bixbyite In2O3 in Ia-3, Ni on In's site, charge -1, spin 1, on the In site with 6 O at a mean 2.18 Å, about S6 symmetry, nucleus: In with 6 O at 2.15 to 2.23 Å, 3.3 Å from the atom with the most spin, mean of 6 alike
functional: PBEsol on HSE06 geometries
remark: the isotropic part lacks core polarization
isotropic part of the ¹¹⁵In hyperfine interaction: -57.5 MHz
axial hyperfine parameter b for indium-115 (with A∥ = a + 2b): -0.40 MHz